Crystal  Space group  Theory  Result
Sr7CaCo4Fe4O24  R3m  r²SCAN+U  formation energy -2.04 eV per atom
C4H5EuN2O7S  P21/c  r²SCAN+rVV10  nearest neighbours (Eu–O) 2.35 Å